DFT results

r²SCAN ΔSCF on HSE06 geometries gives a Si atom (bonded to 2 O at 1.64 to 1.66 Å, 1 C at 1.97 Å and 1 Si at 2.52 Å; 1.3 Å from the defect's centre; 0.8 Å into the amorphous SiO2 from the interface) at an O vacancy with added H (charge -1; 0.8 Å into the amorphous SiO2 from the interface) in a stack of SiO2 film on (11-20)-oriented 4H-SiC (remark: atoms' shifts narrowly missed their lab check; one small model of the interface; its carriers may lie in a trap of the stack's own; the passivant doesn't stay bonded at the defect; the frozen core made Si's shifts 12% too large in test molecules) a Si 2p binding energy shift with respect to the same atom without the defect of -1.31 eV.
r²SCAN ΔSCF on HSE06 geometries predicts that a Si atom (bonded to 3 Si at 2.37 Å; 2.2 Å from the defect's centre; 3.3 Å into the Si from the interface) at a Si vacancy (charge -2; 2.1 Å into the Si from the interface) in a stack of SiO2 on (001)-oriented Si with 1.5% compressive biaxial strain applied (remark: atoms' shifts narrowly missed their lab check; one small model of the interface; the frozen core made Si's shifts 12% too large in test molecules) has a Si 2p binding energy shift with respect to the same atom without the defect of -1.52 eV.
r²SCAN ΔSCF on HSE06 geometries predicts that a Si atom (bonded to 4 Si at 2.37 to 2.43 Å; 2.9 Å from the defect's centre; 2.1 Å into the Si from the interface) at interstitial H (charge -1; 1.0 Å into the Si from the interface) in a stack of Si4O5N2 on (001) silicon (remark: atoms' shifts narrowly missed their lab check; one small model of the interface; a bond of the stack has broken; the frozen core made Si's shifts 12% too large in test molecules) has a Si 2p CLS vs. the average BE inside defect-free Si of -0.43 eV.
HSE06 ΔSCF predicts that a Si atom (bonded to 4 O at 1.59 to 1.82 Å; 2.9 Å from the defect's centre; 6.1 Å into the amorphous SiO2 from the other interface) at an O vacancy (charge +2; 4.6 Å into the amorphous SiO2 from the interface) in a stack of orthorhombic Hf0.5Zr0.5O2(100) on amorphous SiO2 (remark: atoms' shifts narrowly missed their lab check; one small model of the interface; the alloy is an ordered stand-in; atoms move off their sites; the frozen core made Si's shifts 12% too large in test molecules; not converged with the cell's size) has a Si 2p core-level shift with respect to the mean binding energy in the interior of a-SiO2 without the defect of 1.54 eV.
r²SCAN ΔSCF on HSE06 geometries predicts that a Si atom (bonded to 4 O at 1.61 to 1.67 Å; 2.6 Å from the defect's centre; 0.2 Å into the amorphous HfO2 from the interface) at interstitial H (charge +1; 0.9 Å into the amorphous SiO2 from the interface) in a stack of a-HfO2/a-SiO2 stack (remark: atoms' shifts narrowly missed their lab check; one small model of the interface; the frozen core made Si's shifts 12% too large in test molecules; includes this model's interface dipole) has a Si 2p core-level shift with respect to the mean binding energy in the interior of a-SiO2 without the defect of 0.10 eV.